r2SCAN meta-GGA gives orthorhombic HfW<sub>2</sub>MoSi<sub>7</sub>As [Cmmm, #65] (dopants far apart) a shortest distance between the two As atoms of 4.198 Å. PBEsol+U gives the Fe<sub>Ta</sub> defect in thoreaulite (Ta<sub>2</sub>SnO<sub>6</sub>) (1-in-8 replacement) (remark: doubtful: the moment doesn't fit the electron count, so bands are partly filled on this k-mesh) a net spin moment of the cell of 3.344 μB and a largest spin moment on one atom of 3.396 μB. rev-vdW-DF2 gives a freestanding sheet of trigonal AsSeCl [P3m1, #156] (number of layers: 1) a mean electron effective mass of 0.20 electron masses. DFT (PBEsol) gives a vanadium-for-titanium substitution (site 1 of 2) in tetragonal Ti<sub>3</sub>Sn [I4/mmm, #139] (1-in-27 replacement) a substitution energy of 0.67 eV. AM05 gives tetragonal BaAgSF(100) surface [P4/nmm, #129] (12.6 Å thin film) (remark: doubtful: it includes the strain energy of another functional's geometry) a surface energy of 0.63 J/m². HSE06+D3(BJ) gives a freestanding sheet of orthorhombic WMoS<sub>2</sub>Se<sub>2</sub> [Pmc2<sub>1</sub>, #26] (2 ML) (remark: doubtful) a mean electron effective mass of 0.40 electron masses. BLYP predicts that delafossite CuAlO2 [R-3m] has a calculated widest gap near the Fermi level of 2.108 eV and a calculated gap between filled and empty levels of 2.108 eV. HSE06 hybrid DFT gives triclinic CoRh<sub>3</sub>As<sub>4</sub>P<sub>4</sub> [P1, #1] a density of 7.109 g/cm³, a mean distance to the nearest neighbour of 2.286 Å, a lattice constant a of 5.857 Å, a lattice constant b of 5.851 Å, a lattice constant c of 5.899 Å and a mean distance from Rh to its 7 nearest neighbours of 2.440 Å. HSE06 hybrid DFT predicts that monoclinic KHO(010) surface [P2<sub>1</sub>/c, #14] (5.9 Å thin film) has a calculated smallest direct gap of 4.250 eV. PET-MAD-S 1.6 (machine-learned potential) predicts that hexagonal InSn [P-6m2, #187] (remark: doubtful: it relaxed to a cell whose proportions differ from the given one's by over 8%) has a volume of 26.4 Å³ per atom. r2SCAN meta-GGA predicts that the Mg<sub>i</sub><sup>0</sup> defect in monoclinic Mg<sub>2</sub>HgZnTe<sub>4</sub> [Pm, #6] (32-atom supercell, referenced to the pure elements) has a formation energy of -0.43 eV. r2SCAN meta-GGA gives tetragonal TaW<sub>5</sub>Mo<sub>4</sub>(110) surface [P4/mmm, #123] (6.7 Å thin film) a density of states within about 0.2 eV of the Fermi level of 0.921 states/eV per atom. r2SCAN meta-GGA predicts that the (110) surface of Ti2Nb2CN3 [P4mm] (10.8 Å film) has a density of states within about 0.2 eV of the Fermi level of 0.394 states/eV per atom. r2SCAN meta-GGA gives orthorhombic Zn<sub>2</sub>ZrGe<sub>2</sub>(001) surface [Cmcm, #63] (7.6 Å thin film) a mean distance to the nearest neighbour of 2.602 Å, a distance between the film's outermost nuclei of 6.238 Å and a shortest distance between two atoms of 2.492 Å. r2SCAN+rVV10+SOC gives the (010) surface of ZrTa2C3 [C2/c] (9.6 Å film) (remark: doubtful: it includes the strain energy of another functional's geometry) a surface energy of 3.59 J/m². WC gives a neutral Br-on-Cl antisite in a sheet of Bi2O2ClBr (under -2% of biaxial strain in its plane, 24-atom cell) an ionization potential of 7.11 eV.